Computed values

Compound; Space group; Case; Functional; Remark; Result
aqueous cleavage of the Ti-N bond of Ti(OOH)(OH)2-NHTi(OH)3 (a cluster model of titanium nitride in peroxide) by OH⁻; -; microsolvated by 3 additional H2O, c(etchant) = 1 mol/L, bond hydrolysis; ωB97M-V/C-PCM//B3LYP-D4; "this method missed its lab check; includes the metal's uptake of water; the metal may hold too few waters; forms with a further bridge, which can be much lower, were left out"; "Gibbs free energy of association of the separated reactants into the reactant complex at 25 °C -40.4 kJ mol⁻¹; free energy change from the separate reactants to the Ti-N bond-breaking transition state at 25 °C -39.3 kJ mol⁻¹; Gibbs free energy of the product complex relative to the separated reactants at 25 °C -145.9 kJ mol⁻¹"
unsupported (0001) slab of corundum-type α-Ga2O3 (space group R-3c) containing 8 cation layers; -; bare slab, Miller indices for a 5.0 × 5.0 × 13.4 Å cell; one-shot HSE06 on r2SCAN+rVV10 orbitals and geometries; "not checked against measurements; the k-mesh can miss a band edge"; "E_vac − E_VBM averaged over both surfaces 7.94 eV; depth of the conduction band minimum below the vacuum level, averaged over both faces 3.31 eV; calculated bandgap (counting any surface states) 4.63 eV"
isolated Ti⁰–Tl⁰ atom pair; -; lowest-energy state found, with respect to the isolated atoms; scalar-relativistic r2SCAN; not checked against measurements; "pair potential V(r) at r = 0.7 Å 755.6 eV; pair potential V(r) at r = 0.8 Å 450.8 eV; pair potential V(r) at r = 0.9 Å 280.7 eV"
an isolated pair of neutral Ar and Rh atoms; -; lowest electronic state found; scalar-relativistic r2SCAN; -; "splitting between the two lowest-energy electron configurations found (R = 1.4 Å) 0.52 eV; splitting between the two lowest-energy electron configurations found (R = 1.5 Å) 0.36 eV; splitting between the two lowest-energy electron configurations found (R = 1.6 Å) 0.09 eV; splitting between the two lowest-energy electron configurations found (R = 1.8 Å) 0.29 eV; splitting between the two lowest-energy electron configurations found (R = 2 Å) 0.33 eV; splitting between the two lowest-energy electron configurations found (R = 2.2 Å) 0.26 eV"
S at the Σ19 (331)[1-10] symmetric tilt grain boundary in fcc Cu; -; solute coverage 0.9 atoms/nm²; DFT (PBEsol); the same calculation in r2SCAN missed its lab check; segregation energy at the most favorable segregation site, referenced to the lowest-energy bulk Cu site (negative means segregation is favorable) -0.63 eV
the gas-phase reaction GeMe3(O2CH) → GeHMe3 + CO2; -; -; transition-state theory on ωB97M(2)//PBE0-D3(BJ); not checked against measurements; "log10 k∞ (s⁻¹) at 200 °C -9.7; log10 k∞ (s⁻¹) at 300 °C -5.7; log10 k∞ (s⁻¹) at 400 °C -2.9"
YAlGe; Cmcm; at the r2SCAN equilibrium geometry, lattice constants ordered a < c < b; PBEsol + Boltzmann transport with a constant mean free path; not checked against measurements; "three-axis average of the transverse orbital MR at a field-mean free path product of 100 T nm 1.7 %; three-axis average of the transverse orbital MR at a field-mean free path product of 1000 T nm 41 %; longitudinal orbital MR (three-axis average, field × mean free path = 100 T nm) 0.61 %; longitudinal orbital MR (three-axis average, field × mean free path = 1000 T nm) 15 %"
Si2N2O in the amorphous state; -; reaction Si-O + H2O → Si-OH + H-O of one molecule with one Si-O bond, avg. over 3 typical bond sites; r2SCAN+rVV10; "this method missed its lab check on reaction energies; a learned potential made the glass; at some sites the attacked bond doesn't fully break"; overall reaction energy from the free gas molecule and guest-free glass to the product (negative if downhill) 1.33 eV